1. Fr3HBrF (space group C2/m, monoclinic): r2SCAN meta-GGA me* 0.52 m_0
2. B2 TiCo (space group Pm-3m, cubic): r2SCAN meta-GGA DOS within ~0.4 eV of EF 0.646 states/eV per atom, spin polarisation near the Fermi level 63.65 %, largest single-site spin moment (m_max) 1.382 μB